Relaxed structures from a DFT study of O on C's site at the C core of the Frank partial of vacancy type in SiC (P63mc)

They can include metastable forms and reference structures, such as a clean host or a free molecule. Learned potentials proposed many of the starting structures, and made any amorphous part.

The defect in the dipole's cell (C359OSi360), relaxed in r2SCAN:
720
Lattice="15.9459 -19.0004 0.0069 16.0182 19.0004 0.1043 0 0 12.3107" pbc="T T T"
C 15.937 -9.074 0.035
Si 14.179 -8.369 0.03
Si 19.472 -8.428 0.05
C 10.731 -3.762 0.04
Si 7.115 5.777 0.041
C 7.126 7.678 0.049
C 21.251 -8.985 0.05
C 14.196 -6.491 0.056
C 19.48 -6.541 0.072
Si 15.98 -5.929 0.071
Si 21.235 -5.859 0.074
C 16.028 -4.059 0.105
C 21.252 -3.994 0.093
Si 17.79 -3.436 0.109
Si 12.554 -3.336 0.094
C 17.867 -1.563 0.146
C 12.72 -1.511 0.141
Si 21.353 -0.912 0.148
Si 9.382 1.229 0.088
C 14.286 3.409 0.14
C 19.487 3.421 0.147
Si 10.764 3.808 0.098
Si 21.244 3.988 0.143
Si 16.027 4.056 0.138
C 10.707 5.648 0.085
C 21.273 5.849 0.106
C 16.008 5.931 0.112
Si 12.469 6.396 0.098
Si 17.769 6.572 0.111
C 12.474 8.269 0.084
C 17.769 8.465 0.091
Si 10.663 8.695 0.072
Si 15.993 9.083 0.088
Si 10.995 -0.876 0.222
Si 16.124 -0.938 0.155
C 11.121 0.928 0.19
C 16.113 0.929 0.18
Si 14.376 1.546 0.185
Si 19.53 1.551 0.213
C 21.268 0.917 0.297
C 25.26 0.461 1.349
C 4.58 -0.339 1.412
Si 0.807 0.325 1.45
Si 6.595 0.331 1.352
C 16.79 -16.751 1.486
C 18.623 -14.197 1.529
C 13.234 -14.04 1.509
Si 15.033 -13.489 1.522
Si 20.41 -13.508 1.548
C 15.044 -11.572 1.548
C 9.73 -11.105 1.526
Si 13.287 -10.827 1.543
C 7.945 -8.396 1.512
Si 11.516 -8.158 1.548
C 6.173 -5.668 1.496
Si 7.977 -5.207 1.493
C 8.031 -3.283 1.464
C 2.654 -2.891 1.468
Si 4.498 -2.277 1.456
Si 24.226 -1.101 1.54
Si 27.188 0.531 1.486
O 8.607 0.843 1.454
C 6.353 2.353 1.485
Si 2.673 2.88 1.488
C 20.404 -11.579 1.572
Si 18.609 -10.992 1.564
C 18.599 -9.092 1.583
C 13.268 -8.937 1.561
C 23.925 -8.735 1.596
Si 16.83 -8.456 1.58
Si 22.118 -8.297 1.594
C 16.844 -6.567 1.606
C 22.118 -6.43 1.609
C 11.519 -6.28 1.568
Si 18.608 -5.933 1.614
Si 13.335 -5.834 1.598
Si 23.866 -5.704 1.599
C 18.644 -4.061 1.641
C 13.389 -3.983 1.642
C 23.844 -3.885 1.598
Si 15.173 -3.418 1.649
Si 20.394 -3.401 1.64
Si 9.9 -3.085 1.605
Si 25.498 -2.971 1.593
C 29.116 -2.929 1.572
C 30.904 -0.304 1.553
C 27.366 2.519 1.57
Si 29.189 3.025 1.586
Si 8.047 3.354 1.57
Si 23.875 3.798 1.578
C 8.034 5.255 1.584
C 23.931 5.643 1.592
C 13.367 5.843 1.644
Si 25.753 5.999 1.608
Si 9.78 6.12 1.619
Si 15.123 6.537 1.647
Si 20.413 6.507 1.642
C 9.799 7.999 1.612
Si 7.982 8.388 1.594
C 15.123 8.425 1.628
C 20.417 8.389 1.625
Si 23.993 8.717 1.616
Si 13.332 8.95 1.623
Si 18.656 9.079 1.627
C 13.322 10.848 1.605
C 18.646 10.98 1.612
Si 11.513 11.307 1.597
Si 22.208 11.418 1.614
Si 16.864 11.639 1.607
C 11.499 13.221 1.588
C 16.851 13.562 1.591
Si 13.222 14.093 1.583
Si 18.653 14.185 1.59
Si 14.981 16.758 1.566
C 15.26 -1.553 1.694
C 20.486 -1.541 1.681
C 10.202 -1.371 1.727
Si 13.517 -0.93 1.714
Si 18.725 -0.936 1.688
C 13.534 0.919 1.738
C 18.686 0.929 1.742
Si 16.946 1.561 1.718
C 11.659 3.323 1.672
C 16.889 3.438 1.681
C 22.089 3.358 1.686
Si 13.398 3.989 1.673
Si 18.636 4.055 1.681
C 18.638 5.931 1.653
Si 11.789 1.5 1.753
Si 22.162 1.514 1.875
Si 24.478 1.274 2.834
C 14.044 -16.692 3.016
Si 15.877 -16.098 3.027
C 8.829 -5.969 3.039
Si 5.327 -4.935 3.028
C 5.378 -2.98 3.007
Si 7.235 -2.457 2.997
C 7.229 -0.415 3.001
C 1.735 -0.322 2.983
C 28.063 -0.269 3.048
Si 3.597 0.305 2.956
C 3.595 2.241 3.022
Si 5.406 2.925 3.037
C 15.916 -14.173 3.056
Si 17.715 -13.554 3.07
Si 12.382 -13.302 3.052
C 17.719 -11.635 3.097
C 12.384 -11.39 3.078
Si 15.944 -10.97 3.092
Si 21.265 -10.877 3.118
Si 10.637 -10.577 3.068
C 15.937 -9.075 3.113
C 21.253 -8.989 3.128
C 10.601 -8.689 3.081
Si 14.179 -8.37 3.106
Si 19.473 -8.43 3.127
Si 24.8 -8.032 3.136
Si 8.845 -7.862 3.051
C 14.196 -6.492 3.132
C 19.481 -6.542 3.149
C 24.802 -6.162 3.137
Si 15.98 -5.93 3.148
Si 10.662 -5.608 3.122
Si 26.524 -5.262 3.134
Si 22.99 -3.312 3.136
C 26.495 -3.332 3.129
Si 28.162 -2.33 3.105
C 23.152 -1.416 3.11
Si 29.966 0.356 3.085
Si 8.992 0.981 3.054
C 24.696 3.091 3.096
Si 26.543 3.322 3.118
C 5.387 4.885 3.084
C 26.601 5.243 3.142
Si 7.121 5.759 3.125
Si 23.073 6.325 3.143
C 7.129 7.666 3.13
C 10.665 10.571 3.137
C 15.976 10.983 3.147
Si 14.178 11.557 3.141
Si 19.544 11.59 3.148
C 14.152 13.498 3.125
C 19.539 13.514 3.134
Si 15.935 14.191 3.124
C 15.911 16.12 3.108
Si 17.74 16.753 3.103
Si 21.236 -5.86 3.151
C 16.027 -4.059 3.181
C 21.252 -3.995 3.17
C 10.708 -3.766 3.193
Si 17.79 -3.436 3.185
Si 12.535 -3.344 3.194
C 17.864 -1.562 3.222
Si 16.12 -0.936 3.23
Si 21.354 -0.912 3.225
C 8.94 2.881 3.155
C 14.282 3.407 3.214
C 19.488 3.422 3.224
Si 10.7 3.749 3.193
Si 21.245 3.988 3.22
Si 16.023 4.055 3.214
C 10.678 5.611 3.167
C 21.273 5.849 3.183
C 16.005 5.929 3.189
Si 12.452 6.378 3.177
Si 17.767 6.57 3.187
C 23.076 8.198 3.153
C 12.467 8.257 3.162
C 17.767 8.463 3.167
Si 10.661 8.691 3.152
Si 21.321 8.953 3.16
Si 15.992 9.079 3.164
C 21.305 10.843 3.15
C 12.665 -1.516 3.289
Si 10.92 -0.909 3.256
C 10.856 0.878 3.273
C 16.104 0.93 3.255
Si 14.362 1.545 3.257
Si 19.532 1.552 3.29
C 21.269 0.917 3.374
Si 6.263 0.251 4.45
C 25.26 0.46 4.426
C 7.985 -3.363 4.538
C 2.627 -2.906 4.545
Si 4.453 -2.315 4.535
C 4.455 -0.359 4.523
Si 0.793 0.324 4.524
C 16.784 -16.753 4.563
C 18.619 -14.197 4.606
C 13.234 -14.041 4.586
Si 15.033 -13.49 4.599
Si 20.406 -13.508 4.627
C 15.044 -11.573 4.626
C 9.73 -11.107 4.604
Si 18.608 -10.992 4.642
Si 13.288 -10.829 4.621
C 13.27 -8.94 4.639
C 7.944 -8.398 4.591
Si 11.518 -8.166 4.629
C 6.158 -5.692 4.574
Si 7.964 -5.257 4.561
C 29.113 -2.931 4.649
Si 24.227 -1.101 4.617
C 30.897 -0.306 4.629
Si 27.188 0.53 4.563
C 6.323 2.289 4.596
C 27.366 2.518 4.647
Si 2.665 2.879 4.564
Si 14.976 16.756 4.642
C 20.402 -11.58 4.65
C 18.599 -9.093 4.66
C 23.926 -8.739 4.673
Si 16.83 -8.456 4.657
Si 22.119 -8.298 4.672
C 16.845 -6.567 4.682
C 22.119 -6.431 4.687
C 11.527 -6.293 4.653
Si 18.609 -5.934 4.691
Si 13.341 -5.841 4.676
Si 23.867 -5.704 4.677
C 18.645 -4.061 4.717
C 13.399 -3.992 4.72
C 23.844 -3.885 4.675
Si 15.179 -3.419 4.726
Si 20.394 -3.401 4.717
Si 9.801 -3.076 4.718
Si 25.498 -2.972 4.67
Si 29.189 3.024 4.663
Si 8.021 3.306 4.677
C 11.649 3.307 4.734
Si 23.875 3.797 4.656
Si 13.39 3.981 4.742
C 8.024 5.224 4.679
C 23.931 5.643 4.67
C 13.361 5.836 4.72
C 18.637 5.931 4.729
Si 25.753 5.997 4.685
Si 9.771 6.104 4.701
Si 15.119 6.534 4.723
Si 20.413 6.506 4.72
C 9.797 7.988 4.691
Si 7.982 8.384 4.671
C 15.121 8.422 4.705
C 20.417 8.388 4.702
Si 23.993 8.715 4.694
Si 13.329 8.945 4.698
Si 18.655 9.075 4.702
C 13.321 10.845 4.681
C 18.642 10.973 4.687
Si 11.513 11.305 4.675
Si 22.199 11.403 4.69
Si 16.86 11.633 4.683
C 11.499 13.22 4.666
C 16.843 13.555 4.667
Si 13.221 14.092 4.66
Si 18.64 14.17 4.667
C 15.267 -1.552 4.769
C 20.486 -1.541 4.756
Si 13.534 -0.921 4.79
Si 18.725 -0.936 4.763
C 13.492 0.924 4.782
C 18.685 0.929 4.816
Si 11.722 1.485 4.791
Si 16.945 1.562 4.788
C 16.889 3.439 4.755
C 22.09 3.358 4.763
Si 18.636 4.055 4.757
C 9.816 -1.233 4.962
Si 22.164 1.514 4.951
C 8.662 -0.351 5.402
C 7.253 -0.674 5.803
Si 24.478 1.273 5.911
Si 7.137 -2.603 6.037
C 14.042 -16.693 6.094
Si 15.874 -16.099 6.106
C 15.914 -14.174 6.135
Si 17.713 -13.554 6.147
Si 12.382 -13.303 6.13
Si 10.637 -10.58 6.147
Si 8.848 -7.866 6.13
C 8.836 -5.97 6.116
Si 5.298 -4.979 6.106
C 5.315 -3.048 6.084
C 1.703 -0.326 6.069
C 28.062 -0.27 6.126
Si 3.532 0.306 6.051
C 3.575 2.24 6.106
Si 5.386 2.925 6.122
C 17.718 -11.635 6.174
C 12.384 -11.391 6.155
Si 15.943 -10.971 6.17
Si 21.263 -10.876 6.195
C 15.938 -9.076 6.19
C 21.253 -8.989 6.206
C 10.601 -8.692 6.16
Si 14.18 -8.372 6.184
Si 19.473 -8.43 6.205
Si 24.8 -8.032 6.213
C 14.2 -6.495 6.211
C 19.482 -6.542 6.226
C 24.802 -6.162 6.214
Si 15.983 -5.931 6.224
Si 21.236 -5.86 6.228
Si 10.667 -5.596 6.187
Si 26.524 -5.262 6.211
C 21.253 -3.995 6.247
C 10.716 -3.731 6.244
Si 22.991 -3.312 6.213
C 26.495 -3.333 6.207
Si 28.161 -2.331 6.183
C 23.153 -1.416 6.187
Si 29.963 0.355 6.165
C 8.972 2.876 6.24
C 24.696 3.091 6.174
Si 26.543 3.321 6.196
C 5.377 4.883 6.162
C 26.601 5.242 6.22
C 10.685 5.609 6.246
Si 7.114 5.758 6.203
Si 23.073 6.325 6.221
C 7.126 7.664 6.207
C 23.076 8.198 6.231
C 12.468 8.257 6.24
C 17.768 8.462 6.245
Si 10.66 8.689 6.228
Si 21.32 8.95 6.239
Si 15.992 9.078 6.241
C 10.665 10.57 6.214
C 21.302 10.838 6.232
C 15.976 10.981 6.225
Si 14.177 11.555 6.218
Si 19.534 11.576 6.227
C 14.149 13.496 6.203
C 19.517 13.49 6.212
Si 15.93 14.187 6.203
C 15.903 16.116 6.187
Si 17.725 16.747 6.185
C 16.032 -4.06 6.256
Si 17.793 -3.436 6.261
Si 12.55 -3.348 6.26
C 17.868 -1.562 6.297
C 12.673 -1.517 6.329
Si 16.126 -0.935 6.301
Si 21.356 -0.912 6.301
C 16.097 0.932 6.318
Si 14.351 1.549 6.313
C 14.281 3.409 6.284
C 19.489 3.422 6.3
Si 10.728 3.753 6.269
Si 21.245 3.988 6.297
Si 16.023 4.055 6.287
C 21.273 5.849 6.261
C 16.005 5.929 6.265
Si 12.456 6.379 6.255
Si 17.767 6.57 6.264
Si 10.97 -0.875 6.402
C 11.007 0.911 6.393
Si 19.534 1.552 6.363
C 21.271 0.917 6.45
Si 9.209 1.055 6.511
Si 6.311 0.222 7.435
C 25.259 0.461 7.505
C 16.78 -16.753 7.645
C 6.165 -5.689 7.65
Si 7.975 -5.252 7.642
C 8.003 -3.351 7.599
C 2.624 -2.907 7.624
Si 4.449 -2.325 7.61
C 4.48 -0.366 7.553
Si 0.782 0.324 7.61
Si 27.187 0.53 7.642
C 6.342 2.286 7.643
Si 2.658 2.883 7.646
C 18.615 -14.196 7.685
C 13.234 -14.041 7.665
Si 15.032 -13.49 7.678
Si 20.4 -13.507 7.704
C 15.043 -11.573 7.704
C 20.4 -11.579 7.727
C 9.73 -11.108 7.682
Si 18.606 -10.991 7.719
Si 13.287 -10.828 7.698
C 18.599 -9.092 7.738
C 13.268 -8.938 7.716
C 23.926 -8.736 7.749
Si 16.83 -8.456 7.735
C 7.945 -8.397 7.669
Si 22.118 -8.296 7.749
Si 11.516 -8.16 7.704
C 11.525 -6.279 7.724
Si 25.498 -2.971 7.749
C 29.112 -2.931 7.728
Si 24.226 -1.101 7.695
C 30.891 -0.306 7.712
C 27.366 2.518 7.726
Si 29.188 3.024 7.742
Si 23.874 3.797 7.734
C 23.931 5.642 7.748
Si 7.982 8.389 7.745
C 11.498 13.22 7.744
C 16.84 13.554 7.747
Si 13.22 14.091 7.739
Si 18.637 14.167 7.746
Si 14.974 16.755 7.723
C 16.846 -6.568 7.76
C 22.118 -6.429 7.765
Si 18.61 -5.934 7.768
Si 13.344 -5.839 7.751
Si 23.867 -5.704 7.754
C 18.648 -4.061 7.793
C 13.403 -3.989 7.792
C 23.844 -3.884 7.753
Si 15.185 -3.421 7.8
Si 20.396 -3.401 7.794
Si 9.826 -3.034 7.779
C 15.274 -1.555 7.838
C 20.489 -1.541 7.833
Si 18.73 -0.936 7.838
Si 8.027 3.321 7.76
C 11.676 3.325 7.816
C 16.891 3.439 7.828
C 22.088 3.358 7.841
Si 13.409 3.993 7.82
Si 18.637 4.055 7.833
C 8.025 5.229 7.752
C 13.37 5.844 7.798
C 18.638 5.931 7.806
Si 25.753 5.996 7.764
Si 9.776 6.107 7.777
Si 15.125 6.539 7.801
Si 20.413 6.506 7.798
C 9.797 7.99 7.767
C 15.124 8.425 7.784
C 20.417 8.387 7.782
Si 23.994 8.715 7.773
Si 13.331 8.946 7.776
Si 18.655 9.074 7.783
C 13.321 10.846 7.759
C 18.641 10.972 7.769
Si 11.513 11.306 7.752
Si 22.202 11.403 7.769
Si 16.859 11.632 7.762
Si 13.547 -0.919 7.861
C 13.553 0.925 7.871
C 18.687 0.929 7.888
Si 11.818 1.511 7.905
Si 16.948 1.563 7.857
C 9.959 -1.196 7.969
Si 22.161 1.513 8.03
C 8.776 -0.127 8.191
C 7.337 -0.586 8.747
Si 24.477 1.273 8.99
Si 7.194 -2.534 9.089
C 1.723 -0.324 9.14
Si 3.566 0.308 9.121
C 14.041 -16.693 9.174
Si 15.874 -16.098 9.187
C 15.914 -14.173 9.213
Si 17.712 -13.553 9.227
Si 12.382 -13.302 9.208
C 12.384 -11.39 9.233
Si 15.943 -10.97 9.248
Si 10.637 -10.579 9.223
C 10.601 -8.691 9.234
Si 8.85 -7.86 9.209
C 8.839 -5.963 9.195
Si 5.318 -4.955 9.182
C 5.354 -3.007 9.152
C 28.062 -0.27 9.206
Si 29.963 0.356 9.246
C 3.588 2.241 9.176
Si 5.402 2.919 9.194
C 5.381 4.884 9.231
C 17.718 -11.634 9.252
Si 21.26 -10.869 9.27
C 15.938 -9.075 9.268
C 21.251 -8.984 9.283
Si 14.18 -8.371 9.261
Si 19.471 -8.427 9.283
Si 24.8 -8.03 9.291
C 14.201 -6.494 9.286
C 19.48 -6.54 9.305
C 24.802 -6.161 9.292
Si 15.984 -5.931 9.301
Si 21.235 -5.859 9.307
Si 10.669 -5.585 9.262
Si 26.524 -5.261 9.289
C 16.035 -4.061 9.332
C 21.252 -3.994 9.326
C 10.719 -3.72 9.307
Si 17.796 -3.437 9.338
Si 12.557 -3.342 9.335
Si 22.99 -3.311 9.291
C 26.495 -3.332 9.285
Si 28.161 -2.33 9.262
C 23.152 -1.415 9.266
C 8.991 2.877 9.306
C 24.695 3.091 9.252
Si 26.542 3.321 9.274
Si 10.742 3.759 9.347
C 26.601 5.242 9.299
C 10.69 5.616 9.323
Si 7.108 5.779 9.27
C 21.273 5.848 9.339
C 16.011 5.932 9.343
Si 23.072 6.325 9.299
Si 12.462 6.384 9.333
Si 17.771 6.572 9.342
C 7.123 7.678 9.277
C 23.076 8.199 9.31
C 12.47 8.261 9.318
C 17.769 8.464 9.325
Si 10.662 8.693 9.304
Si 21.321 8.952 9.318
Si 15.994 9.081 9.32
C 10.665 10.573 9.291
C 21.305 10.842 9.311
C 15.976 10.984 9.304
Si 14.178 11.557 9.296
Si 19.54 11.584 9.305
C 14.151 13.498 9.281
C 19.532 13.505 9.288
Si 15.932 14.19 9.282
C 15.908 16.119 9.266
Si 17.733 16.75 9.265
C 17.876 -1.564 9.371
C 12.704 -1.515 9.402
Si 16.138 -0.936 9.376
Si 21.354 -0.912 9.38
C 16.128 0.929 9.396
Si 14.399 1.553 9.395
Si 19.528 1.551 9.442
C 14.298 3.413 9.361
C 19.486 3.421 9.379
Si 21.244 3.988 9.375
Si 16.034 4.059 9.364
Si 11.001 -0.87 9.464
C 11.049 0.926 9.473
C 21.266 0.917 9.528
Si 9.229 1.035 9.571
Si 6.365 0.258 10.519
C 4.517 -0.348 10.621
C 25.259 0.461 10.583
C 16.788 -16.751 10.721
C 13.234 -14.04 10.743
C 7.946 -8.392 10.747
C 6.172 -5.675 10.727
Si 7.98 -5.229 10.719
C 8.015 -3.321 10.671
C 2.644 -2.896 10.7
Si 4.479 -2.302 10.687
Si 0.805 0.326 10.69
Si 27.187 0.531 10.72
C 6.364 2.315 10.721
Si 2.669 2.88 10.724
C 18.62 -14.196 10.761
Si 15.032 -13.49 10.756
Si 20.405 -13.505 10.78
C 15.044 -11.572 10.782
C 20.402 -11.576 10.802
C 9.73 -11.105 10.759
Si 18.607 -10.99 10.796
Si 13.287 -10.828 10.776
C 18.598 -9.091 10.816
C 13.27 -8.939 10.793
C 23.925 -8.733 10.827
Si 16.829 -8.455 10.813
Si 22.117 -8.295 10.827
Si 11.518 -8.163 10.777
C 16.844 -6.566 10.839
C 22.117 -6.428 10.843
C 11.529 -6.289 10.791
Si 18.608 -5.933 10.847
Si 13.343 -5.839 10.827
Si 23.866 -5.704 10.832
C 23.844 -3.884 10.831
Si 9.835 -3.016 10.85
Si 25.498 -2.971 10.827
C 29.115 -2.929 10.806
Si 24.225 -1.101 10.773
C 30.903 -0.304 10.789
C 27.365 2.519 10.804
Si 29.188 3.025 10.82
Si 8.043 3.382 10.802
Si 23.874 3.797 10.812
C 8.018 5.271 10.81
C 23.931 5.643 10.826
Si 25.753 5.998 10.841
Si 9.779 6.124 10.85
C 9.797 8.001 10.842
Si 7.981 8.392 10.823
C 13.322 10.849 10.837
C 18.645 10.978 10.847
Si 11.514 11.307 10.83
Si 22.206 11.414 10.847
Si 16.862 11.637 10.84
C 11.499 13.221 10.822
C 16.848 13.56 10.824
Si 13.222 14.093 10.817
Si 18.648 14.178 10.824
Si 14.98 16.758 10.802
C 18.644 -4.06 10.874
C 13.407 -3.99 10.865
Si 15.187 -3.421 10.876
Si 20.394 -3.401 10.873
C 15.296 -1.557 10.912
C 20.486 -1.541 10.913
Si 13.573 -0.92 10.932
Si 18.725 -0.937 10.92
C 13.601 0.926 10.938
Si 16.948 1.561 10.947
C 11.7 3.337 10.889
C 16.889 3.438 10.912
C 22.088 3.358 10.919
Si 13.424 4.001 10.897
Si 18.636 4.055 10.914
C 13.379 5.851 10.875
C 18.638 5.931 10.886
Si 15.13 6.543 10.878
Si 20.413 6.507 10.877
C 15.126 8.428 10.861
C 20.417 8.389 10.86
Si 23.994 8.719 10.85
Si 13.334 8.951 10.854
Si 18.656 9.079 10.861
C 9.977 -1.175 11.01
C 18.686 0.928 10.973
Si 11.884 1.522 10.963
Si 22.16 1.513 11.107
C 8.8 -0.066 11.226
C 7.36 -0.537 11.863
Si 24.477 1.274 12.068
C 5.378 -2.988 12.232
Si 7.225 -2.494 12.176
C 1.749 -0.319 12.221
Si 3.622 0.311 12.214
C 14.044 -16.692 12.25
Si 15.878 -16.098 12.263
C 15.916 -14.173 12.29
Si 17.716 -13.554 12.304
Si 12.382 -13.301 12.285
C 17.719 -11.634 12.33
C 12.384 -11.389 12.311
Si 15.944 -10.97 12.325
Si 21.263 -10.872 12.35
Si 10.637 -10.575 12.301
C 10.601 -8.685 12.312
Si 8.846 -7.853 12.288
C 8.833 -5.952 12.275
Si 10.671 -5.601 12.324
Si 5.328 -4.936 12.261
Si 28.162 -2.329 12.339
C 23.152 -1.416 12.344
C 28.064 -0.269 12.282
Si 29.968 0.357 12.321
C 3.6 2.245 12.252
Si 5.407 2.932 12.273
C 9.037 3.01 12.317
C 24.695 3.091 12.33
C 5.386 4.893 12.307
C 15.917 16.123 12.343
Si 17.748 16.757 12.343
Si 24.8 -8.03 12.369
C 24.802 -6.161 12.37
Si 26.524 -5.261 12.367
Si 22.99 -3.312 12.369
C 26.495 -3.332 12.363
Si 26.542 3.322 12.351
C 26.601 5.243 12.376
Si 23.072 6.326 12.376
C 23.076 8.199 12.386
Si 21.322 8.956 12.395
C 10.665 10.574 12.369
C 21.308 10.848 12.387
C 15.978 10.986 12.382
Si 14.179 11.559 12.374
Si 19.545 11.592 12.382
C 14.154 13.5 12.359
C 19.541 13.515 12.366
Si 15.938 14.194 12.36
